DFT results

We ran PBE0-D3(BJ)//ωB97X-D3(BJ) on the gas-phase dissociative electron attachment e⁻ + MeNH2 → CH3 + NH2⁻ (parent molecule: methylamine) (remark: not checked against measurements) and found that its reaction threshold energy from thermochemistry at 0 K is 2.96 eV.
We ran r2SCAN meta-GGA on hydrogen interstitial in low-density a-InGaZnO4 with a density of 4.75 g cm⁻³ (charge: -1, H–Zn bond: 1.55 Å, nearest O to H: 2.82 Å) (remark: a learned potential made the glass; this method's wavenumbers just missed their lab check) and found that its harmonic ν_max of H is 1798 1/cm and its net Bader charge of H is -0.38 e.
When anatase TiO2:Ge (5 Ge_Ti per 8 f.u.) (space group P2, single quasi-random configuration, referred to ideal anatase axes with a ≤ b, one domain at 0 K, cell clamped at its stress-free size and shape) is calculated with DFT-LDA (remark: the same calculation in r2SCAN+rVV10 missed its lab check), the minimum principal static relative permittivity is 12.8, the middle eigenvalue of ε_static is 17.4 and the static dielectric constant ε_s (largest principal component) is 18.9.
We ran detailed balance with unit sticking on r2SCAN+rVV10//rev-vdW-DF2 on SiI2 on Si-terminated TiSi(210) (b < c < a setting) (remark: the same calculation in rev-vdW-DF2 missed its lab check on binding energies; a bond is so stretched that an adsorbate may be little more than its pieces) and found that its log10 of the thermal desorption rate constant k_des in s⁻¹ at 200 °C is -15.4, its log10 of the thermal desorption rate constant k_des in s⁻¹ at 300 °C is -9.8 and its log10 of the thermal desorption rate constant k_des in s⁻¹ at 400 °C is -5.9.
When gaseous Ir(C5Me5)(C2H4) (name: (ethylene)(pentamethylcyclopentadienyl)iridium) is calculated with ωB97X-D3(BJ), the ZPE is 7.548 eV.
We ran transition-state theory on r2SCAN-D4//ωB97M-V on the gas-phase reaction NiCl2 + H2 → NiHCl + HCl (remark: not checked against measurements; the saddle lies below the separated products; the program warned about an electronic state; oxidative addition wasn't searched) and found that its log10 k_eff (s⁻¹) per molecule at 100 Pa co-reactant pressure and 200 °C is -7.5, its log10 k_eff (s⁻¹) per molecule at 100 Pa co-reactant pressure and 300 °C is -4.7 and its log10 k_eff (s⁻¹) per molecule at 100 Pa co-reactant pressure and 400 °C is -2.7.
We ran r2SCAN+rVV10//rev-vdW-DF2 on the loss of one H atom from adsorbed CH2NH to the Cu(111) surface, leaving CHNH* and H* (remark: the same calculation in rev-vdW-DF2 missed its lab check) and found that its activation energy from the adsorbed reactant is 1.02 eV and its transition-state energy referenced to the vapor-phase reactant is 0.10 eV.
We ran r2SCAN-D4//PBE0-D3(BJ) on the gas-phase reaction InH2(NCO) → InH + HNCO (remark: not checked against measurements) and found that its enthalpy change of the reaction at 298 K is 85.9 kJ/mol.
When the AbA CaC stacking configuration of the H-MoSTe-on-WSe2 bilayer (Te-Mo-S, Te facing WSe2) (stacking written from the bottom layer up, anion sites capitalized, lattice mismatch fully accommodated by strain) is calculated with optB86b-vdW (remark: not checked against measurements), the VBM relative to the vacuum level above is -6.116 eV and the CBM vs. vacuum (top surface) is -5.122 eV.
We ran ωB97M-V//ωB97X-D3(BJ) on the gas-phase dissociation GaMe(OMe)2⁻ → Ga(OMe)2 + CH3⁻ (remark: not checked against measurements) and found that its fragmentation energy at 0 K is 3.49 eV.
We ran r2SCAN-D4//ωB97X-D3(BJ) on the gas-phase dissociative electron attachment e⁻ + BrF5 → BrF4⁻ + F (remark: not checked against measurements) and found that its reaction threshold energy from thermochemistry at 0 K is -2.68 eV.
We ran r2SCAN meta-GGA on silicon-doped Hf0.5Zr0.5O2 in the polar Pca2_1 phase, Si on 6.25% of cation sites ((001) film, -3% biaxial strain, Hf15Zr15Si2O64 SQS cell, homogeneous polarization switching with polar and spacer layers interchanged) (remark: the same calculation in r2SCAN+rVV10 missed its lab check; real films switch at far lower fields) and found that its E_c,int from the path's maximum slope, forward direction is 17.1 MV/cm and its E_c,int from the path's maximum slope, backward direction is 14.8 MV/cm.
We ran r2SCAN+rVV10 on H2S adsorbed on hydroxylated wurtzite ZnO(0001), with 5.6 bridging OH per nm² (coverage 0.92 per nm², intact) (remark: the slab has an unscreened polarization field; at best metastable, as a reacted form is lower in r2SCAN+rVV10; a bond of the surface opens) and found that its length of the shortest adsorbate-to-surface S-Zn bond is 2.49 Å and its maximum adsorption-induced S–H bond length change is 0.012 Å.
We ran r2SCAN with half a core hole on an O atom (neighbours In at 2.07 Å (which has 5 O), In at 2.11 Å (5 O), In at 2.14 Å (6 O)) in In2O3 (amorphous) (defect-free quenched configuration #3, spectral broadening 1 eV, measured ZnO peak used as the energy calibration standard) (remark: not checked against measurements; a learned potential made the glass) and found that its O K-edge XAS peak cross-section (1st of 3 peaks) is 0.89 Mb, its X-ray absorption cross-section σ at the 2nd of 3 O K-edge peaks is 0.83 Mb and its maximum cross-section of the 3rd of 3 peaks in the O K-edge absorption spectrum is 0.87 Mb.
We ran scalar-relativistic r2SCAN on an isolated Ti⁰–V⁰ atom pair (lowest-energy electronic state found) and found that its energy of the highest occupied orbital at an internuclear distance of 1.1 Å is -2.89 eV, its energy of the highest occupied orbital at an internuclear distance of 1.2 Å is -2.28 eV, its energy of the highest occupied orbital at an internuclear distance of 1.3 Å is -1.92 eV, its energy of the highest occupied orbital at an internuclear distance of 1.4 Å is -3.01 eV, its energy of the highest occupied orbital at an internuclear distance of 1.5 Å is -3.31 eV and its energy of the highest occupied orbital at an internuclear distance of 1.6 Å is -3.54 eV.
When the reaction Ru(PhEt)(chd)* + O* → Ru(PhEt)* + cyclo[CH(O)CH2CH2CHCHCH]* on Ru(0001) (PhEt: ethylbenzene, chd: 1,3-cyclohexadiene) is calculated with harmonic transition-state theory on r2SCAN+rVV10//rev-vdW-DF2 (remark: the same calculation in rev-vdW-DF2 missed its lab check on barriers; the path may rise further; only an estimate, as no saddle converged), the log10 k_fwd (s⁻¹ per site, unit coverages) at 200 °C is 0.7, the log10 k_fwd (s⁻¹ per site, unit coverages) at 300 °C is 2.8, the log10 k_fwd (s⁻¹ per site, unit coverages) at 400 °C is 4.3 and the base-10 logarithm of the per-site reverse rate constant in s⁻¹ at 300 °C and unit coverages is -9.2.